Calculated properties

Compound & Symmetry & System & Theory & Remark & Result \\
\hline
Pt (platinum) & Fm$\bar{3}$m & densely packed step exposing a triangular microfacet (step B) on the (111) facet, no reconstruction, monolayer-high & RPBE on rescaled PBEsol geometries & the same calculation in r2SCAN+rVV10 missed its lab check & isolated-step energy per unit length (extrapolated from terrace widths of 5.6 to 15.2 Å) 52.7 meV/Å \\
InGaZnO$_{4}$ in a low-density amorphous state at 5.24 g/cm³ & - & In atom (with a share of the trapped electrons; neighbours O at 2.10, 2.19, 2.34 and 2.63 Å; nearest metal Zn at 2.86 Å; 2.0 Å from the defect) at an O vacancy with one H 3.1 Å away (charge -1; as H on metal; the missing O was bonded to 1 In, 2 Ga and 1 Zn; the metals nearest to the vacant site are Zn at 1.6 Å, In at 2.0 Å, Ga at 2.3 Å, In at 3.2 Å and Ga at 3.4 Å) & HSE06 on r²SCAN geometries & such values missed their lab check, which had only other elements; a learned potential made the glass; it may ionize in a larger cell; metals trap two of the electrons, and in HSE06 such forms are almost never as stable as charge +1; the sign means little, as η is near 1 & indium-115 quadrupolar coupling C_Q -324 MHz; η$_{Q}$ 0.88 \\
SiOₓ glass (x = 1.5, simulated as Si$_{44}$O$_{66}$) & - & one NH3 molecule, static geometry at the minimum-energy site of one simulation cell, centre 2.2 Å from the closest atom of the guest-free glass, closest contact N···Si = 1.96 Å & r²SCAN+rVV10 & the glass is a bond-switching model & highest harmonic normal-mode frequency of the gas species with the glass network fixed 3520 cm^-1; harmonic vibrational frequency of the guest's 2nd highest mode with the glass atoms frozen 3500 cm^-1; harmonic wavenumber ν̃ of the 3rd highest guest mode in a rigid glass matrix 3400 cm^-1; 4th highest harmonic vibrational wavenumber of the guest in the rigid glass 1630 cm^-1; 5th highest harmonic vibrational wavenumber of the guest in the rigid glass 1620 cm^-1; 6th highest harmonic vibrational wavenumber of the guest in the rigid glass 1340 cm^-1 \\
reaction of HF with Si(OH)$_{3}$(SiF$_{3}$) in water to give SiHF$_{3}$ and SiF(OH)$_{3}$ & - & un-ionized molecules at 1 M in pure water, without explicit solvation & LC-ωPBE-D3(BJ)/SMD//B3LYP-D4 & checked against only a few measurements; the continuum hydrates HF too weakly & G(products) − G(reactants) at 25 °C -158.1 kJ mol⁻¹ \\
step in which adsorbed AlH(CH$_{3}$)$_{2}$ and adsorbed NiCl$_{2}$ react to give adsorbed AlH(CH$_{3}$)$_{2}$Cl and adsorbed NiCl on Al-terminated Ni$_{2}$Al$_{3}$(10$\bar{1}$1) & - & - & harmonic transition-state theory on rev-vdW-DF2 & this method missed its lab check on barriers & 200 °C forward rate constant per site at unit coverages, log10(k/s⁻¹) 8.5; 300 °C forward rate constant per site at unit coverages, log10(k/s⁻¹) 9.2; 400 °C forward rate constant per site at unit coverages, log10(k/s⁻¹) 9.6; common logarithm of the rate constant of the back reaction in s⁻¹ per site, at 300 °C and unit coverages 8.8 \\
Ir atom dissolved interstitially in amorphous Y$_{2}$O$_{3}$ & - & charge q = -1, E$_{F}$ − E$_{VBM}$ = E$_{g}$/2, mean of the per-cell minimum-energy sites & DFT-r2SCAN & not checked against measurements; a learned potential made the glass & solution energy relative to bulk Ir 3.05 eV; solution energy with a gas-phase Ir atom as reference -4.06 eV \\
dissociation of adsorbed CH$_{3}$CCHC(CH$_{2}$)O into adsorbed CH$_{2}$CCHC(CH$_{2}$)O and H on Ni/Si-terminated NiSi(010) (b < a < c setting) & - & - & RPBE//rev-vdW-DF2 & - & intrinsic activation energy of the surface step, from the adsorbed reactant 1.08 eV \\
Si-N bond breaking by acid hydrolysis (H$_{3}$O⁺ in water, Si3N4 cluster model SiF$_{3}$-NHSiH$_{3}$) & - & 6 additional explicit water molecules, 1 M etchant, associative mechanism & r²SCAN-D4/SMD//B3LYP-D4 & this method missed its lab check; the change with temperature is unreliable; ωB97M-V's Si-N barriers are far below those from measured etch rates & lg(k/s⁻¹) per bond from Eyring theory at 80 °C and c(etchant) = 1 mol/L 6.4; lg(k/s⁻¹) per bond from Eyring theory at 160 °C and c(etchant) = 1 mol/L 5.9 \\
zinc-blende ZnS & - & (Ag$_{\mathrm{Zn}}$ + v$_{\mathrm{Zn}}$) complex, ground-state configuration in each charge state & DD-r²SCAN & not checked against measurements & charge-state -2 relaxation volume, Fermi level pinned to the valence band edge -0.7 Å^3; relaxation volume in charge state -2 with the Fermi level at the conduction band minimum -20.5 Å^3; lowest (most negative or least positive) strain derivative of the formation energy among defect orientations, (001) biaxial tension, charge state -2, Fermi level at the valence band maximum -9 meV/%; upper bound over defect orientations of the formation energy change per unit tensile biaxial strain in the (001) plane, charge -2, Fermi level at VBM 27 meV/%; strain sensitivity of the defect formation energy under [110] uniaxial tensile stress, signed minimum over orientations (q = -2, Fermi level at VBM) -8 meV/%; maximum strain derivative of the defect formation energy over orientations, uniaxial tension along [110], charge state -2, Fermi level at the VBM 36 meV/% \\
Ge(100)-2×1 with the dangling bond of every dimer atom saturated by one H & - & etch step (*Ge)Ge(OH)3 + H2O(g) + NH3(g) → *GeH + Ge(OH)4(g) + NH3(g) (H2O breaking the last Ge-Ge back bond, with NH3 as the proton's relay; once the site has reacted with 2 H2O), 1.28 nm² surface cell & rev-vdW-DF2//r²SCAN+rVV10 & r2SCAN+rVV10 missed its lab check on barriers; may include the relief of strain in an etched pit & backward activation energy E$_{a}$,b (adsorbed products as reference) 0.20 eV \\
V$_{2}$AlC (vanadium aluminium carbide) & P6$_{3}$/mmc & Na$_{\mathrm{V}}$ defect & RPBE on r²SCAN geometries & not checked against measurements & Na impurity formation energy, referenced to bulk Na and bulk V 4.10 eV \\
uncovered (0001) face of ruthenium & - & band of the antisymmetric C-H stretch of CH3 bonded to C (4 modes per cell) at the reacting site after the step ZnEt2 → ZnEt* + Et*, cell area 1.0 nm² & r²SCAN+rVV10 & such values missed their lab check in r2SCAN+rVV10; the product may have lower forms & harmonic vibrational frequency of the band's lowest mode 3040 cm^-1; harmonic frequency ω of the band's highest-frequency mode 3098 cm^-1 \\
MgO (magnesium monoxide) & - & Au$_{\mathrm{Mg}}$ defect, total magnetization (μB): 2 for q = +1, 1 for q = 0 & DD-r²SCAN & the spin is unsure & donor level (+1/0) above E$_{v}$ 3.42 eV; donor level (+1/0) below E$_{c}$ 5.20 eV \\
decomposition of SiH$_{3}$Cl* to SiH$_{2}$Cl* + H* over silicon-terminated NiSi$_{2}$(111) with preadsorbed nickel (15.6 atoms/nm²) & - & surface cell area 1.15 nm² & optB88-vdW//rev-vdW-DF2 & not checked against measurements & ΔE$_{rxn}$ (species adsorbed separately) 0.11 eV \\
RhAl (rhodium aluminide) & Pm$\bar{3}$m & Sc$_{\mathrm{Rh}}$ defect, rich limits from the elemental reference phases or the onset of spontaneous vacancy formation, neglecting secondary compound phases & optB86b-vdW on r²SCAN geometries & not checked against measurements; may not be converged with the cell's size & solution energy of Sc under Rh-rich conditions, relative to bulk Sc 2.18 eV; solution energy of Sc under Al-rich conditions, relative to bulk Sc 0.44 eV \\
low quartz (silicon(IV) oxide) & - & (Hf$_{\mathrm{Si}}$ + O$_{\mathrm{i}}$) complex, charge +2, spin 1, about C1 symmetry, nucleus: O with 2 Si at 1.57 to 1.64 Å, 3.14 Å from the atom with the most spin & r²SCAN on HSE06 geometries & in a test radical the isotropic part was over 25% off the all-electron value & ¹⁷O isotropic hyperfine coupling constant -3.18 MHz; anisotropic part b of the ¹⁷O hyperfine interaction (A∥ = a$_{iso}$ + 2b) -1.17 MHz \\
Bi at the Σ19 (116)[1-10] symmetric tilt grain boundary in bcc Mo & - & one solute atom per 0.61 nm² & DFT-r2SCAN & not checked against measurements & energy change on moving the solute from a substitutional site in bulk Mo to its most stable site on either fracture surface -4.75 eV \\
AlMe2(OiPr) adsorbed on aminated monoclinic HfO2(001), with 3.8 bridging NH2 and 3.8 bridging OH per nm² & - & adsorbed as the whole molecule, 0.95 per square nanometre & r²SCAN+rVV10 & the surface is metastable, as it has a lower form & net charge of the adsorbed species by Bader partitioning 0.07 e; change in vacuum level on adsorption 0.30 eV \\
CoSi$_{2}$(111) (Si/Co/Si trilayer termination) + 0.9 I/nm² (adsorbed on the bare surface) & - & removal of one surface atom as Co(g), 1.10 nm² surface cell & rev-vdW-DF2//r²SCAN+rVV10 & not checked against measurements; an upper bound & energy of removal at the most favourable site found, using surface ligands where any are needed 6.33 eV \\
a-In-Ga-O (cation ratio In:Ga = 2:1) & - & Ga atom (bonded to 4 O at 1.86 to 1.89 Å), defect-free, melt-quenched sample 7 & HSE06 on r²SCAN geometries & such values missed their lab check; a learned potential made the glass & ⁷¹Ga quadrupolar coupling constant C_Q -16.2 MHz \\
amorphous In-Zn oxide (In:Zn = 1:1) & - & Zn atom (bonded to 3 O; to 4 O without the defect; 1.68 Å from the defect) at an O vacancy (charge 0; the missing O was bonded to 2 In and 2 Zn; nearest metals In at 1.4 Å, Zn at 1.7 Å, In at 2.6 Å, Zn at 2.7 Å and Zn at 3.0 Å) & DFT-r2SCAN & such values missed their lab check; a learned potential made the glass; it may ionize in a larger cell & C_Q (e²qQ/h) of ⁶⁷Zn 25.7 MHz; η$_{Q}$ 0.39 \\
C-type yttrium sesquioxide & - & v$_{\mathrm{Y}}$ defect, Y site with 6 O ligands, mean bond length 2.28 Å, net spin moment 3 μB when the charge is +2 and 2 μB when it is +1 & DFT-r2SCAN & the spin is unsure; one charge would lose its carrier to a band; from an extrapolated curve; such values missed their lab check & Franck–Condon shift d$_{FC}$ in charge state +2, from the geometry of charge state +1 0.55 eV; Huang–Rhys factor for lattice relaxation after the charge-state change +1 → +2, evaluated in charge state +2 14 \\
Sn_Ti at the (131) twin boundary in C54 TiSi$_{2}$ & - & Ti-site substitution at a distance of 0.4 Å from the boundary plane, 0.73 nm² per solute atom, lattice parameters ordered a < b < c & DFT-r2SCAN & not checked against measurements & impurity segregation energy with respect to a substitutional lattice site in bulk TiSi$_{2}$ (negative if bound) -0.18 eV \\
reaction RhO(MeCp)* → RhO* + (MeCp)* on Rh(100) & - & - & RPBE//rev-vdW-DF2 & a bond is so stretched that an adsorbate may be little more than its pieces & intrinsic activation energy of the surface step, from the adsorbed reactant 0.69 eV \\